{"compound": "WC", "space_group": "Cmcm", "method": "mBEEF", "ΔE_f [eV/atom]": 0.46, "lab value": "WC (hexagonal, P-6m2): formation enthalpy = -9.1 kcal/mol"}